hybrid DFT (HSE06) run on interstitial H near the interface of SiO2 on Si0.75Ge0.25(001) strained to Si, 5.6 Å into the amorphous SiO2 from interface 1, bonded to 1 O at charge +1, bonded to 1 Si at charge -1, Fermi level at the VBM of Si0.75Ge0.25, against H2 molecules (remark: one site in one model; not checked against measurements) finished: formation energy (charge +1) = 1.12 eV, formation energy (charge 0) = 2.48 eV
HSE06 (relaxed in HSE06) run on intact N2 molecule in the interstitial space of amorphous In–Ga–Zn oxide (In/Ga/Zn = 2/1/3), E_F at the CBM, relative to N2 gas (remark: a learned potential made the glass; not checked against measurements; without dispersion) finished: standard deviation over sites beside voids of the formation energy (charge 0) = 0.57 eV
rev-vdW-DF2//r2SCAN+rVV10 run on hydroxylated m-ZrO2(-111) with 4.5 × 10¹⁴ bridging OH/cm², MoCl5 adsorbed on a full inhibitor layer of butanethiol (bound by BuSH + OH* → C4H9S* + H2O; 3.0 per nm²), 1.33 nm² supercell (remark: not checked against measurements) finished: molecular adsorption energy (negative if bound) = -2.10 eV
DFT (r2SCAN) run on GaAs (F-43m) with Sn on 3.7% of the Ga sites (8.1×10²⁰ cm⁻³), periodic array of neutral dopants, at the undoped r2SCAN lattice, no spin-orbit coupling (remark: not checked against measurements) finished: band velocity relative to the undoped band's (corrected for the array's band folding, at the Fermi surface) = 0.98, spectral weight kept by the unfolded band (at the Fermi surface) = 91 %, share of the band on Sn (at the Fermi surface) = 8.3 %, share of the band on the replaced atom before doping (at the Fermi surface) = 2.3 %
transition-state theory on r2SCAN+rVV10 run on (2×1)-reconstructed Si0.5Ge0.5(100) with each dimer atom capped by one H, PH3 adsorbed, 1.22 nm² supercell (remark: not checked against measurements; one random arrangement of the alloy) finished: log10 of the rate constant of molecular desorption in s⁻¹ (150 °C) = 12.8
ωB97M-V//ωB97X-D3(BJ) run on gaseous IrI4, name: iridium tetraiodide (remark: not checked against measurements; a ground state's spin is unsure; probably a little low, as the bonds to iodine come out too short) finished: anion vertical detachment energy = 4.45 eV
rev-vdW-DF2 run on SiH-covered Ru(10-11), surface cell area 0.93 nm² finished: work function (1.1 per nm²) = 5.18 eV, mean Bader charge per adsorbate (1.1 per nm²) = 0.35 e, work function (4.3 per nm²) = 5.05 eV, mean Bader charge per adsorbate (4.3 per nm²) = 0.38 e, work function (7.6 per nm²) = 4.90 eV, mean Bader charge per adsorbate (7.6 per nm²) = 0.41 e
HSE06-D3(BJ) on r2SCAN+rVV10 geometries run on a bilayer of PtSSe (S-Pt-Se from the bottom) on H-MoTe2 in AbA BaC stacking, sites lettered from the bottom, anions in capitals, strained to a common lattice (remark: not checked against measurements) finished: electrostatic potential step (vacuum above minus below) = 554.0 mV
DFT (r2SCAN) run on InGaZnO4 in the amorphous state, Ga atom (bonded to 4 O; 2.41 Å from the defect) at interstitial H (charge -1; as a hydroxyl; nearest metals Ga at 2.3 Å, In at 2.4 Å, Ga at 2.4 Å, Ga at 2.6 Å and In at 3.0 Å) (remark: such values missed their lab check; a learned potential made the glass; metals trap two of the electrons, and in HSE06 such forms are almost never as stable as charge +1; includes a lasting rearrangement of the glass) finished: quadrupole coupling C_Q of ⁷¹Ga = 18.7 MHz, field-gradient asymmetry η = 0.52
r2SCAN+rVV10 run on ZnEt2 adsorbed on 4H-SiC(0001), with one OH on each top Si atom, molecular adsorption, coverage 0.56 nm⁻² (remark: an idealized termination) finished: shortest nonbonded distance from adsorbate Zn to surface O = 3.30 Å
r2SCAN+rVV10 run on 3-layer stack of InSe in AbbA CaaC AccA stacking, stacking sequence read from the bottom up, capital letters denote anions (remark: not checked against measurements) finished: calculated band gap = 1.31 eV
scalar-relativistic r2SCAN run on zinc–germanium neutral-atom pair in isolation, lowest electronic state found, unrestricted calculation finished: expectation value of S² (0.6 Å apart) = 0.00, expectation value of S² (0.7 Å apart) = 0.00, expectation value of S² (0.8 Å apart) = 0.00, expectation value of S² (0.9 Å apart) = 2.01, expectation value of S² (1 Å apart) = 2.01, expectation value of S² (1.1 Å apart) = 2.01
rev-vdW-DF2 run on HNEt2 adsorbed on bare cubic TaN(100), distorted, molecular adsorption, coverage 0.65 nm⁻² (remark: the same calculation in r2SCAN+rVV10 missed its lab check; the thin slab distorts; the surface is metastable, as it has a lower form) finished: adsorption energy (negative if bound) = -1.42 eV
LAK on r2SCAN geometries run on amorphous In-Ga-O with In:Ga = 1:5, interstitial H (charge 0; as unbonded H; nearest metals Ga at 2.2 Å, Ga at 2.9 Å, Ga at 3.0 Å, Ga at 3.1 Å and Ga at 3.1 Å) (remark: not checked against measurements; a learned potential made the glass; this form is never the stable one in HSE06) finished: standard deviation of the whole ESR pattern from In, Ga and H hyperfine splittings = 22.6 mT, standard deviation of the whole ESR pattern from In, Ga and H hyperfine splittings (without the nucleus that adds most) = 5.0 mT, participation ratio of the spin (as a share of a cell of about 180 atoms) = 0.016
r2SCAN+rVV10 run on perovskite SrHfO3 supercell of 8 formula units with 2 Hf replaced by Sc and 1 O removed, lowest-energy configuration found, zero stress, space group Pm, pseudocubic axes with a ≤ b ≤ c (remark: this method missed its lab check) finished: soft-mode frequency along a = 161 cm-1, soft-mode frequency along b = 231 cm-1, soft-mode frequency along c = 217 cm-1, soft-mode share of the ionic permittivity along a = 0.16, soft-mode share of the ionic permittivity along b = 0.14, soft-mode share of the ionic permittivity along c = 0.16
DFT (r2SCAN) run on aluminum nitride (space group P63mc), ordered Ga-for-Al substitution (1 per 8 Al sites), hexagonal wurtzite, P3m1-symmetric Al7GaN8 cell with no net charge, stretched along [0001], free of lateral and shear stress finished: distance between the Al-N neighbours that the load stretches most (at 12.5% tensile strain) = 2.127 Å, distance between the Al-N neighbours that the load stretches most (at 15% tensile strain) = 2.239 Å, distance between the Al-N neighbours that the load stretches most (at 16.2% tensile strain) = 2.297 Å, distance between the Al-N neighbours that the load stretches most (at 17.5% tensile strain) = 2.374 Å
rev-vdW-DF2 run on SiI3OH(ads) → SiI3(ads) + OH(ads) on Si-terminated t-WSi2(112) (remark: not checked against measurements) finished: reaction energy (each species adsorbed separately) = -1.37 eV
hybrid DFT (HSE06) run on HfZrO4 (space group Pc), Mg migration by the interstitial mechanism, an ordered alloy, path: the lowest for long-range travel along one line, charge +2 (remark: a rival form or path lies close; not checked against measurements) finished: migration volume (positive if pressure raises the barrier) = -1.6 Å³, slope of the migration barrier with tensile biaxial strain in the (001) plane = 45 meV/%, slope of the migration barrier with tensile strain under uniaxial stress along [100] = 12 meV/%
r2SCAN + Landauer transport run on symmetric (221)[1-10] tilt GB (Σ = 9) in CsCl-type NiAl decorated with B interstitials, with 1.35 solute atoms per square nanometre (remark: this method missed its lab check on pure metals' clean boundaries; a lower structure may exist; may not be converged) finished: specific resistance added to the clean boundary's = 0.13 fΩ m², specific resistance = 1.25 fΩ m², mean electron reflection probability = 56.9 %, Landauer conductance per area = 0.4566 ×10¹⁵ S/m²
HSE06 on r2SCAN geometries run on amorphous In-Ga-Zn oxide (In:Ga:Zn = 3:1:2), O atom (bonded to 1 In, 1 Ga and 2 Zn; 2.82 Å from the defect) at interstitial H (charge -1; as H on metal; nearest metals Zn at 1.7 Å, Ga at 1.8 Å, In at 2.6 Å, Ga at 3.2 Å and Zn at 3.2 Å) (remark: such values missed their lab check; a learned potential made the glass; usually not the lowest form at this charge; the sign means little, as η is near 1) finished: quadrupole coupling C_Q of ¹⁷O = -2.67 MHz
BEEF-vdW on rescaled rev-vdW-DF2 geometries run on molybdenum incorporated at one Al lattice site 2.8 Å beneath the RuAl(100) surface (Al-terminated) (remark: the same calculation in rev-vdW-DF2 missed its lab check on pure metals) finished: substitution energy (Mo taken from solid Mo, Al returned to solid Al) = 0.92 eV, segregation energy (from the like site 5.8 Å deep, negative if this site is favored) = 0.25 eV
rev-vdW-DF2 run on SiH2I2 on the mixed cobalt/silicon-terminated CoSi (100) surface (remark: this method missed its lab check on binding energies; an adsorbate has partly split; some starts fell apart, so it may be short-lived) finished: harmonic free energy of adsorption at 10 Pa (200 °C) = -1.20 eV, harmonic free energy of adsorption at 10 Pa (300 °C) = -0.94 eV, harmonic free energy of adsorption at 10 Pa (400 °C) = -0.68 eV
transition-state theory on HSE06-D3(BJ)//r2SCAN+rVV10 with a CCSD(T) cluster correction run on hydroxylated α-cristobalite SiO2(101) (4.9 OH/nm², single silanols), etch step (*O)Si(CH3)3 + HF(g) → *OH + SiF(CH3)3(g) (HF breaking the last Si-O back bond), 1.63 nm² surface cell (remark: r2SCAN+rVV10 missed its lab check on barriers; a lower path may exist) finished: log10 of the rate of crossing the barrier in s⁻¹ (from the gas at 1 Torr, per free site, 25 °C) = -15.2, log10 of the rate of crossing the barrier in s⁻¹ (from the gas at 1 Torr, per free site, 250 °C) = -7.8, log10 of the rate of crossing the barrier in s⁻¹ (from the gas at 1 Torr, per free site, 600 °C) = -3.7, log10 of the rate constant of crossing the barrier in s⁻¹ (from the adsorbed state, 25 °C) = -13.6, log10 of the rate constant of crossing the barrier in s⁻¹ (from the adsorbed state, 250 °C) = -2.2, log10 of the rate constant of crossing the barrier in s⁻¹ (from the adsorbed state, 600 °C) = 3.9
r2SCAN + Boltzmann transport with a constant mean free path run on CsCl-type ruthenium monosilicide, r2SCAN lattice parameters and atomic positions (remark: this method missed its lab check; the mean Hall coefficient's sign depends on the scattering that is assumed) finished: ordinary weak-field Hall coefficient at 295 K (negative if electron-like) = -2.70 ×10⁻¹⁰ m³/C